Calculated properties

crystal & case & theory & remark & biaxial strain of the α-In2Se3-type In2S3 layer [%] & biaxial strain in the WSe2 layer [%] \\
\hline
polar α-In2Se3-type monolayer In2S3 covered with a monolayer of WSe2 & 2×2 on √3×√3 cells, rotated by 30°, the polar layer strained to fit & r²SCAN+rVV10 & not checked against measurements & -1.38 & 0.00 \\